Calculated properties

crystal	space group	method	remark	highest zone-center phonon [cm-1]
cubic AuGaZr	F-43m, cubic	GGA-PBEsol	without LO-TO splitting	198
tetragonal S₄Ti₅	I4/m, tetragonal	r²SCAN	without LO-TO splitting	384